With r²SCAN+rVV10, we obtain for wurtzite-derived Mg$_{2}$PN$_{3}$ a density ρ of 3.15 g cm⁻³, an energy above the lowest-energy combination of other phases of -247 meV/atom and a cohesive energy (E$_{coh}$) of 4.77 eV atom⁻¹.
With r2SCAN, we obtain for a Ti$_{3}$PtC$_{2}$(10$\bar{1}$2) slab [P6$_{3}$/mmc] a specific surface energy of 2.17 J m⁻².
With HSE06, we obtain for LiBiBr4 [P2/c] a theoretical smallest valence-to-conduction band separation at the same k-point of 3.75 eV.
With r2SCAN, we obtain for Ti$_{5}$P$_{3}$ [P6$_{3}$/mcm] a particle elongation (Gibbs–Wulff construction) of 1, a flatness of the crystal's equilibrium form of 1.17, a fraction of the Wulff shape covered by the predominant {hkl} family of 45.9 %, an area-weighted mean surface energy from the Wulff construction of 1.69 J m⁻², a formation energy of a 5 nm nanoparticle of -1.011 eV atom⁻¹ and a Wulff crystal sphericity of 0.94.